Q: What does transition-state theory on HSE06-D3(BJ)//r²SCAN+rVV10 give for the reaction O-H* + Hf(MeCp)2Me(OMe) → O-Hf(MeCp)2(OMe)* + CH4 (Hf(MeCp)2Me(OMe) = methoxo(methyl)bis(methylcyclopentadienyl)hafnium) on β-Si3N4(0001) with 6.0 OH and 6.0 NH per nm² (1.50 nm² cell, gas at 10 Pa) (remark: not checked against measurements; the slab has a lower form; with estimated vibrations)?
A: The Arrhenius activation energy of desorption of the gaseous product (250 °C) is 0.15 eV and the log10 of the rate constant of desorption of the gaseous product in s⁻¹ (250 °C) is 11.1.

Task: estimate the transition-state theory on ωB97M-V//r²SCAN+rVV10 result for the reaction O-H* + Si(nPr)Cl3 → O-Si(nPr)Cl2* + HCl (Si(nPr)Cl3 = trichloro(propyl)silane) on methylated amorphous SiO₂ as a model for SiOCH, with 2.8 Si–CH₃ nm⁻² and 1.4 OH nm⁻² (1.45 nm² periodic slab, gas held at 10 Pa) (remark: not checked against measurements; one patch of a glass that a learned potential made; the slab may have a lower form).
Answer: Arrhenius activation energy of desorption of the gaseous product (250 °C) 0.22 eV and log10 of the rate constant of desorption of the gaseous product in s⁻¹ (250 °C) 12.5

Q: What does transition-state theory on optB88-vdW//r²SCAN+rVV10 give for the reaction O-H* + InMe3 → O-InMe2* + CH4 (InMe3 = trimethylindium) on amorphous HfO2 with 6.7 OH per nm² (1.19 nm² cell, gas at 10 Pa) (remark: not checked against measurements; one patch of a glass that a learned potential made)?
A: The Arrhenius activation energy of desorption of the gaseous product (250 °C) is 0.03 eV and the log10 of the rate constant of desorption of the gaseous product in s⁻¹ (250 °C) is 12.6.

Task: estimate the transition-state theory on HSE06-D3(BJ)//r²SCAN+rVV10 result for the reaction Ru(tmm)(CO)3 → Ru(tmm)(CO)2* + CO (Ru(tmm)(CO)3 = tricarbonyl(trimethylenemethane)ruthenium) at a full inhibitor layer of 3-hexyne (bound by hexyne + H* → C6H11*; 2.7 per nm²) on OH-terminated amorphous TiO₂ (4.1 OH nm⁻²) (1.46 nm² periodic slab, gas held at 10 Pa) (remark: not checked against measurements; one patch of a glass that a learned potential made; with estimated vibrations).
Answer: Arrhenius activation energy of desorption of the gaseous product (250 °C) 0.24 eV and log10 of the rate constant of desorption of the gaseous product in s⁻¹ (250 °C) 12.0

Task: estimate the transition-state theory on HSE06-D3(BJ)//r²SCAN+rVV10 result for the reaction O-H* + AlMe3 → O-AlMe2* + CH4 (AlMe3 = trimethylaluminium) at a full inhibitor layer of acetic acid (bound by AcOH + OH* → C2H3O2* + H2O; 5.4 per nm²), less one molecule per cell, on OH-terminated amorphous Al₂O₃ (7.2 OH nm⁻²) (1.11 nm² periodic slab, gas held at 10 Pa) (remark: not checked against measurements; one patch of a glass that a learned potential made; the reference layer relaxed to a lower form; the slab has a lower form; with estimated vibrations).
Answer: Arrhenius activation energy of desorption of the gaseous product (250 °C) 0.02 eV and log10 of the rate constant of desorption of the gaseous product in s⁻¹ (250 °C) 12.9